First-principles data

r²SCAN gives In2O3 (space group Pbcn) a phonon frequency ω of the mode with the highest Raman intensity of 171 cm⁻¹, a % of total integrated Raman intensity in the dominant peak of 21, a scattering efficiency per unit path length and solid angle of the strongest Raman peak of 31 ×10⁻⁹ per cm per sr, a total Raman efficiency S_tot of 150 ×10⁻⁹ per cm per sr and an average electronic contribution to the dielectric constant of 4.68. Experimentally, In2O3 (Ia-3) has an electronic permittivity of 4.5.
r2SCAN+rVV10 and r2SCAN gives Ca4GeSe5 (space group #79) a phonon frequency ω of the mode with the highest Raman intensity of 169 cm⁻¹, a % of total integrated Raman intensity in the dominant peak of 72, a scattering efficiency per unit path length and solid angle of the strongest Raman peak of 7400 ×10⁻⁹ per cm per sr, a total Raman efficiency S_tot of 10000 ×10⁻⁹ per cm per sr and an average electronic contribution to the dielectric constant of 6.44.